{"compound": "Ir(C2H4)2Cp adsorbed on Ir(111) precovered with 5.6 NH per nm²", "system": "cell cross-section 1.61 nm^2", "method": "RPBE//rev-vdW-DF2", "remark": "the same calculation in rev-vdW-DF2 missed its lab check on clean surfaces; the search may have missed a lower arrangement of the layer", "formation energy (against Ir(C2H4)2Cp(g)) [eV]": 0.14}
{"compound": "adsorbed CH3CH2O on Ru(0001) with preadsorbed CO at 9.8 per nm²", "system": "cell cross-section 1.02 nm^2", "method": "r²SCAN+rVV10//rev-vdW-DF2", "remark": "the same calculation in rev-vdW-DF2 missed its lab check on clean surfaces", "E_form (ref. CH4(g), H2O(g), H2(g)) [eV]": 0.74, "change in adsorption energy relative to the clean surface (positive = weaker binding) [eV]": 0.02}
{"compound": "near-interface Ga vacancy in a pseudomorphic Al0.5Ga0.5N/GaN(0001) heterostructure", "system": "4.1 Å into the Al0.5Ga0.5N from interface 1, the Ga face, (0001), of GaN against Al0.5Ga0.5N, at a site bonded to 4 N, Fermi level at the VBM of GaN, against α-Ga", "method": "r2SCAN", "remark": "one site in one model; a broken-symmetry spin state; not checked against measurements", "ΔHf (q = +1) [eV]": 7.44}
{"compound": "SiH2I on the Ni/Si-terminated (111) surface of NiSi at an initial PF3 coverage of 2.6 nm⁻²", "system": "cell cross-section 1.16 nm^2", "method": "optB88-vdW//rev-vdW-DF2", "remark": "the same calculation in rev-vdW-DF2 missed its lab check on clean surfaces", "E_form (ref. SiH4(g), HI(g), H2(g)) [eV]": -1.75, "change in adsorption energy relative to the clean surface (positive = weaker binding) [eV]": 0.13}
{"compound": "NH2NH on acac-precovered Mo(321) (1.8 acac/nm²)", "system": "1.67 nm² cell, acac: acetylacetonate", "method": "r²SCAN+rVV10//rev-vdW-DF2", "remark": "the same calculation in rev-vdW-DF2 missed its lab check on clean surfaces; the layer has a lower arrangement that the search missed", "formation energy with NH3(g) and H2(g) as reference states [eV]": -0.19}
{"compound": "V_Si near the interface of SiO2 on strain-relaxed Si0.5Ge0.5(001)", "system": "1.8 Å into the Si0.5Ge0.5 from interface 2, at a site bonded to 1 Ge + 1 O + 2 Si, Fermi level at the VBM of Si0.5Ge0.5, against Si", "method": "r2SCAN", "remark": "one site in one model; the defect moves or rebonds away from this site; includes a wider rearrangement of the stack; not checked against measurements", "ΔHf (q = +1) [eV]": 2.91}
{"compound": "H interstitial close to the Si(001)/HfO2 interface", "system": "0.8 Å into the amorphous HfO2 from interface 2, the lower (001) face of Si against HfO2, bonded to 1 O at charge +1, bonded to 2 Hf at charge -1, Fermi level at the VBM of Si, against H2 molecules", "method": "HISS", "remark": "one site in one model; its depth differs with its charge; not checked against measurements", "ΔHf (q = -1) [eV]": 1.19}
{"compound": "near-interfacial V_Ge center in a GeO2-on-Ge(001) stack", "system": "distance to interface 1: 2.1 Å, within Ge, site coordination: 4 Ge, Fermi level: Ge VBM, reference phase: Ge", "method": "HSE06", "remark": "one site in one model; not converged with the cell's size; not checked against measurements", "ΔHf (q = -3) [eV]": 3.83}
{"compound": "Mo((CH3)3CN)(N(CH3)2)2 adsorbed on Mo/Si-terminated tetragonal MoSi2(110)", "method": "r²SCAN+rVV10//rev-vdW-DF2", "remark": "the same calculation in rev-vdW-DF2 missed its lab check", "formation energy relative to Mo(s), CH4(g), NH3(g) and H2(g) [eV]": 5.07}
{"compound": "Ti(CH2) adsorbed on the (131) surface of C54-phase TiSi2 with mixed Si/Ti termination (lattice parameters a < b < c)", "method": "r²SCAN+rVV10//rev-vdW-DF2", "remark": "the same calculation in rev-vdW-DF2 missed its lab check", "formation energy relative to Ti(s), CH4(g) and H2(g) [eV]": 0.65}
{"compound": "C* on Rh(211) with 9.4 pre-adsorbed CO* per nm²", "system": "cell cross-section 1.07 nm^2", "method": "r²SCAN+rVV10//rev-vdW-DF2", "remark": "the same calculation in rev-vdW-DF2 missed its lab check on clean surfaces; the slab's lower magnetic state isn't used", "formation energy with CH4(g) and H2(g) as reference states [eV]": 1.28, "change in adsorption energy relative to the clean surface (positive = weaker binding) [eV]": 0.35}
{"compound": "SiH2I adsorbed on (112)-oriented, Si-terminated tetragonal WSi2 after prior adsorption of 5.6 I atoms/nm²", "system": "cell cross-section 1.24 nm^2", "method": "optB88-vdW//rev-vdW-DF2", "remark": "the same calculation in rev-vdW-DF2 missed its lab check on clean surfaces; the surface itself rearranges; the layer rearranges into a higher form than its reference, and a lower one may exist; an adsorbed state may be short-lived; the layer has a lower arrangement that the search missed; may include a further rebuilding of the surface", "E_form (ref. SiH4(g), HI(g), H2(g)) [eV]": -0.76, "change in adsorption energy relative to the clean surface (positive = weaker binding) [eV]": 1.04}
{"compound": "O vacancy near the interface of a-SiO2 on ML MoS2", "system": "4.0 Å from interface 2 on the amorphous SiO2 side, site bound to 2 Si, Fermi energy at the valence band edge of the MoS2 monolayer, chemical potential from molecular O2", "method": "HISS", "remark": "one site in one model; not checked against measurements", "ΔHf (q = +2) [eV]": 6.57, "ΔHf (q = +1) [eV]": 6.45, "ΔHf (q = 0) [eV]": 6.03}
{"compound": "MoH2(NH3)Cp2 adsorbed on Mo/N-terminated β-Mo2N(001)", "method": "r²SCAN+rVV10//rev-vdW-DF2", "remark": "the same calculation in rev-vdW-DF2 missed its lab check; an adsorbate's ring lies on the surface, and has nearly left its metal", "formation energy relative to Mo(s), CH4(g), NH3(g) and H2(g) [eV]": 8.23}
{"compound": "CH3CH(CH3)N adsorbate on Al/Cu-terminated θ-phase CuAl2(101)", "method": "rev-vdW-DF2", "remark": "this method missed its lab check", "E_form (ref. CH4(g), NH3(g), H2(g)) [eV]": 1.13}
{"compound": "RuH2(PF3) adsorbate on the Al/Ru-terminated RuAl(110) facet", "method": "RPBE//rev-vdW-DF2", "remark": "the same calculation in rev-vdW-DF2 missed its lab check; a ligand is bound by another atom than usual; some starts fell apart, so it may be short-lived", "formation energy relative to Ru(s), HF(g), PH3(g) and H2(g) [eV]": -1.50}